Bi2Sb2PO4Cl (Cm, No. 8); MACE-MPA-0 (machine-learned potential); highest zone-centre vibration of the computed cell: 530.4 cm⁻¹
nickel monosilicide, film with its surfaces parallel to the (001) planes, about 8 Å thick, with aluminum in place of the outermost silicon; DFT-PBE (remark: doubtful); density of states within about 0.2 eV of the Fermi level: 0.379 states/eV per atom